{"formula": "tetragonal Ca2PdSn2", "sg": "P4/mbm, #127", "xc": "DFT-r2SCAN", "field gradient Vzz (Ca) [×10²¹ V/m²]": 1.64, "field gradient's asymmetry (Ca)": 0.17, "quadrupole coupling size (Ca) [MHz]": 1.62, "highest NQR line (Ca) [MHz]": 0.345, "field gradient Vzz (Pd) [×10²¹ V/m²]": 2.08, "field gradient's asymmetry (Pd)": 0.00}
{"formula": "tetragonal VNi2Ru", "sg": "P4/mmm, #123", "xc": "DFT-r2SCAN", "states at the Fermi level per eV per atom of its element (V 3d)": 0.35, "states at the Fermi level per eV per atom of its element (Ni 3d)": 0.46, "states at the Fermi level per eV per atom of its element (Ru 4d)": 0.44}
{"formula": "monoclinic NaLi2PaS4", "sg": "P2/m, #10", "xc": "r2SCAN shifted to the HSE06 gap", "refractive index at long wavelengths": 2.33, "electronic permittivity": 5.43, "refractive index at 589 nm": 2.49, "birefringence at long wavelengths": 0.248, "birefringence at 589 nm": 0.303, "onset of direct absorption at 1 per μm [eV]": 2.88}
{"formula": "cubic ZrPdAuGa", "sg": "F-43m, #216", "xc": "DFT-r2SCAN", "remark": "elastically unstable", "elastic constant (C11) [GPa]": 150, "elastic constant (C12) [GPa]": 154, "elastic constant (C44) [GPa]": 26.5}
{"formula": "monoclinic TlGa2NpBr6", "sg": "P21/c, #14", "xc": "r2SCAN+U", "electrons per atom (filled shells, Tl 6s)": 2.0, "band centre from the valence band top (filled shells, Tl 6s) [eV]": -4.24, "electrons per atom (filled shells, Tl 6p)": 0.8, "electrons per atom (filled shells, Ga 4s)": 1.9, "band centre from the valence band top (filled shells, Ga 4s) [eV]": -3.38, "electrons per atom (filled shells, Ga 4p)": 0.9}
{"formula": "monoclinic MgPd2Au2", "sg": "C2/m, #12", "xc": "DFT-r2SCAN", "interband ε2 (0.5 eV)": 83, "interband ε2 (0.75 eV)": 39, "interband ε2 (1 eV)": 24, "interband ε2 (1.25 eV)": 18, "interband ε2 (1.5 eV)": 16, "interband ε2 (2 eV)": 15}
{"formula": "CrSeS", "sg": "P-3m1", "xc": "r2SCAN+rVV10", "bulk modulus [GPa]": 40}
{"formula": "trigonal RbKRuF6", "sg": "P312, #149", "xc": "DFT-r2SCAN", "mean Bader basin volume (Rb) [Å³]": 27.8, "mean Bader basin volume (K) [Å³]": 19.6, "mean Bader basin volume (Ru) [Å³]": 10.6, "mean Bader basin volume (F) [Å³]": 17.3}
{"formula": "Sc4BiSb3", "sg": "I4/mmm", "xc": "r2SCAN+rVV10", "electrons per atom (filled shells, Sb 5s)": 1.6, "band centre from the Fermi level (filled shells, Sb 5s) [eV]": -9.41, "electrons per atom (filled shells, Sb 5p)": 4.0, "band centre from the Fermi level (filled shells, Sb 5p) [eV]": -2.56}
{"formula": "tetragonal ZnFe2F6", "sg": "P42/mnm, #136", "xc": "r2SCAN+U", "electrons per atom (filled shells, Zn 3d)": 10, "band centre from the valence band top (filled shells, Zn 3d) [eV]": -5.42, "electrons per atom (filled shells, Fe 3d)": 6.1, "band centre from the valence band top (filled shells, Fe 3d) [eV]": -3.26, "electrons per atom (filled shells, F 2p)": 5.8, "band centre from the valence band top (filled shells, F 2p) [eV]": -5.41}
{"formula": "trirutile-type Li2TiF6", "xc": "DFT-r2SCAN", "bulk over shear modulus": 1.73, "longitudinal sound speed [km/s]": 5.73, "transverse sound speed [km/s]": 3.27, "mean sound speed [km/s]": 3.64, "Debye temperature [K]": 494, "minimum lattice thermal conductivity [W/(m K)]": 1.4}
{"formula": "tetragonal IrAu8", "sg": "I4/mmm, #139", "xc": "DFT-r2SCAN", "states at the Fermi level per eV per atom of its element (Ir 5d)": 1.74, "states at the Fermi level per eV per atom of its element (Au 5d)": 0.18}